Calculated properties

With r²SCAN, we obtain for tetragonal KCo2As2 [I4/mmm, #139] a closest Co–As contact distance of 2.29 Å and a closest K–As contact distance of 3.38 Å.
With r²SCAN, we obtain for tetragonal Co2Zn2Ge [P4/mbm, #127] a closest Co–Ge contact distance of 2.25 Å and a closest Co–Zn contact distance of 2.55 Å.
With r²SCAN, we obtain for orthorhombic Sr2Rh3Ge2 [Pmma, #51] a closest Rh–Ge contact distance of 2.44 Å and a closest Sr–Rh contact distance of 3.04 Å.
With r²SCAN, we obtain for monoclinic K2Mg(NH2)4 [P21/c, #14] a closest N–H contact distance of 1.02 Å, a closest Mg–N contact distance of 2.06 Å and a closest K–N contact distance of 2.82 Å.
Calculations on triclinic Sr2YF8 [P-1, #2] with r²SCAN yield a shortest F–F bond length of 2.00 Å, a closest Y–F contact distance of 2.21 Å and a closest Sr–F contact distance of 2.44 Å.
Calculations on MgSnP14 [Pnma] with r²SCAN yield a shortest P–P bond length of 2.18 Å, a closest Mg–P contact distance of 2.58 Å and a closest Sn–P contact distance of 2.68 Å.
Calculations on monoclinic K2Na2AcO4 [C2/m, #12] with r²SCAN yield a closest Na–O contact distance of 2.30 Å, a closest Ac–O contact distance of 2.41 Å and a closest K–O contact distance of 2.74 Å.
Calculations on AgCuPtF6 [P42nm] with r²SCAN yield a closest Pt–F contact distance of 2.00 Å, a closest Cu–F contact distance of 2.08 Å and a closest Ag–F contact distance of 2.30 Å.
With r²SCAN, we obtain for NaLi2RhF6 [R3] a closest Li–F contact distance of 1.90 Å, a closest Rh–F contact distance of 1.97 Å and a closest Na–F contact distance of 2.19 Å.
Calculations on triclinic C8H18N12 [P-1, #2] with r2SCAN+rVV10 yield a closest H–N contact distance of 1.02 Å, a closest C–H contact distance of 1.09 Å, a shortest N–N bond length of 1.28 Å and a closest C–N contact distance of 1.34 Å.
Calculations on monoclinic Na3Zn2RhO6 [C2/m, #12] with r²SCAN yield a closest Rh–O contact distance of 1.98 Å, a closest Zn–O contact distance of 2.11 Å and a closest Na–O contact distance of 2.32 Å.
With r2SCAN+rVV10, we obtain for monoclinic Ba4PdAu [C2/c, #15] a closest Ba–Pd contact distance of 3.10 Å and a closest Ba–Au contact distance of 3.20 Å.